Computed values

Task: estimate the r²SCAN ΔSCF on r²SCAN+rVV10 geometries result for a surface Zr atom (bonded to 6 O, and to N of the adsorbate; 1.5 Å below the adsorbate-free surface's top heavy atom; one of 2 alike) beside the adsorbed product of the step O-H* + Hf(NMe2)4 → O-Hf(NMe2)3* + HNMe2 on monoclinic ZrO2(-111) hydroxylated to 4.5 bridged OH groups/nm² (coverage 0.75 per nm²) (remark: its lab check passed, but had no case like this; its calibration, in a metal, may not carry over; the product may have lower forms; less sure for a transition metal in a compound).
Answer: Zr 3d5/2 XPS binding energy referred to the vacuum level of the surface before adsorption and calibrated to a single measured peak 186.03 eV

Q: What does r²SCAN ΔSCF on r²SCAN+rVV10 geometries give for a Zr atom (in C11H24N3Zr; bonded to 3 N and 5 C, and to O of the surface) of reacted ZrCp(NMe2)3 (turned into C11H24N3Zr (with H from the slab, on O)) on amorphous SiO2 with 4.1 OH per nm² (coverage 0.69 per nm²) (remark: its lab check passed, but had no case like this; one small patch, and a learned potential made the glass; the surface is metastable, as it has a lower form; its calibration, in a metal, may not carry over; other products may be lower; less sure for a transition metal in a compound)?
A: The Zr 3d5/2 XPS binding energy referred to the vacuum level of the surface before adsorption and calibrated to a single measured peak is 185.95 eV.